First-principles data

## regular Ge-O bond near the interface of GeO2 on Ge(001), 1.4 Å into the amorphous GeO2 from interface 1, total charge 0, reaction: Ge-O + HF → Ge-F + H-O
RPBE results
remark: one path at one site in one model; may include a change elsewhere in the stack; the bonds that change differ from those named; not checked against measurements
final-state energy relative to the isolated neutral site and gas-phase HF: 0.36 eV

## regular Hf-O bonding site near the all-amorphous interface of HfO2 on SiO2, 2.1 Å into the amorphous HfO2 from interface 1, total charge 0, reaction: Hf-O + HF → Hf-F + H-O
HSE06 results
remark: one path at one site in one model; the end is hardly a minimum; not checked against measurements
final-state energy relative to the isolated neutral site and gas-phase HF: 1.30 eV